Calculated properties

U₅Ir₃C in P6₃/mcm, no. 193 / r2SCAN meta-GGA / formation energy -0.44 eV/atom
Ag₂FeO₃ in Cmc2₁, no. 36 / r2SCAN meta-GGA / formation energy -0.69 eV/atom
Na₂NiS₂ in Cmc2₁, no. 36 / r2SCAN+rVV10 / formation energy -0.96 eV/atom
Hg₃CrO₆ in P1̄, no. 2 / r2SCAN+rVV10 / formation energy -1.03 eV/atom
FeCoRhSi in F-43m / r2SCAN meta-GGA / formation energy -0.43 eV/atom
LiAgMnS2 in Fdd2 / BEEF-vdW / formation energy -0.73 eV/atom
BaDy2PdO5 in P4/mbm / HSE06 hybrid DFT / formation energy -2.81 eV/atom
VW(BO3)2 in R-3 / r2SCAN+U / formation energy -2.41 eV/atom